alpha-aluminum(III) oxide, Mg–H defect pair (Mg_{Al}–H_{i}), charge +1, spin 1/2, about C1 symmetry, nucleus: Al with 6 O at 1.85 to 1.95 Å, 1.92 Å from the atom with the most spin
functional: r²SCAN on HSE06 geometries
remark: this charge is never the stable one
quadrupole coupling eQVzz/h of ²⁷Al: 3.34 MHz
net spin on the atom (in its Voronoi cell): -0.005 electrons

wurtzite AlN (P63mc), Al on N's site, charge -1, spin 1/2, about Cs symmetry, nucleus: Al with 4 N at 1.86 to 1.90 Å, 4.84 Å from the atom with the most spin, mean of 2 alike
functional: PBEsol on HSE06 geometries
quadrupole coupling eQVzz/h of ²⁷Al: 2.67 MHz
net spin on the atom (in its Voronoi cell): 0.008 electrons

diamond cubic Si (Fd-3m), Al on Si's site next to a vacancy of Si, charge -1, spin 1, about D3d symmetry, nucleus: Al with 6 Si at 2.74 to 2.76 Å, part of the defect, 2.74 Å from the atom with the most spin
functional: DD-PBE0 on HSE06 geometries
remark: the ground state is unsure
quadrupole coupling eQVzz/h of ²⁷Al: 1.92 MHz
net spin on the atom (in its Voronoi cell): 0.044 electrons

β-Si3N4 (P63/m), Al on Si's site next to C on N's site, charge +1, spin 1/2, on the N site with 3 Si at a mean 1.73 Å, about C1 symmetry, nucleus: Al with 3 N at 1.78 to 1.79 Å and 1 C at 2.26 Å, part of the defect, 2.26 Å from the atom with the most spin
functional: PBEsol on HSE06 geometries
quadrupole coupling eQVzz/h of ²⁷Al: 20.1 MHz
net spin on the atom (in its Voronoi cell): 0.057 electrons

monoclinic hafnium zirconate (Pc, no. 7), Al–vacancy defect pair (Al_{Hf}–Vac_{O}), polar orthorhombic phase, Hf and Zr in alternate (001) planes, charge 0, spin 1/2, on the O site with 2 Hf and 2 Zr at a mean 2.19 Å, about C1 symmetry, nucleus: Al with 6 O at 1.90 to 2.14 Å, part of the defect, 3.79 Å from the atom with the most spin
functional: hybrid DFT (HSE06)
quadrupole coupling eQVzz/h of ²⁷Al: -4.29 MHz
field-gradient asymmetry η: 0.59
net spin on the atom (in its Voronoi cell): 0.002 electrons